Simulation summary

| Formula | Space group | Case | Functional | Remark | Result |
|---|---|---|---|---|---|
| Sn2HgS3 (100) surface | I4/mmm, tetragonal | 5.9 Å thick | PET-OMat-S (machine-learned potential) | - | surface energy γ 0.41 J m-2 |
| Zr2Zn3Ga3 | Pmmm, orthorhombic | Tl_Ga (next to 2 Ga, 6 Zn and 4 Zr), 1/12 substitution | WC | doubtful: it includes the strain energy of another functional's geometry | substitution energy E_sub 1.33 eV |
| SrFeCr2O8 | P-3m1, trigonal | Sr_i⁰, 36-atom simulation cell | r2SCAN+rVV10 | doubtful | DOS within ~0.4 eV of E_F 0.284 states/eV per atom; spin polarization ratio near the Fermi energy -99.65 %; total magnetic moment per cell 10 μ_B; maximum spin magnetic moment on a single atom 3.738 μ_B |
| PuCl3 | P63/m, hexagonal | - | LDA+U | doubtful | DOS within ~0.4 eV of E_F 0.652 states/eV per atom; spin polarization ratio near the Fermi energy 100 % |